crystal  system  method  d(H–N) at the TS (bond formed) [Å]  d(Si–N) at the TS (bond formed) [Å]  R(N-H) in the transition-state geometry, bond broken [Å]  R(Si-N) in the transition-state geometry, bond broken [Å]  lower bound on the imaginary mode frequency at the first-order saddle point [1/cm]
beta-Si3N4 (0001) surface, 6.0 NH2/nm² + 6.0 NH/nm²  reaction N-H* + SiMe3(NEt2) → N-SiMe3* + HNEt2 (first ligand exchange), 1.50 nm² cell  r²SCAN+rVV10  1.07  2.40  1.74  1.90  130